Computed values

| Compound | Space group | System | Method | V/N [Å³ per atom] |
|---|---|---|---|---|
| orthorhombic LiNa2S3 | Amm2 | under biaxial strain of -2% in the (001) plane | SevenNet-l3i5 (machine-learned potential) | 20.5 |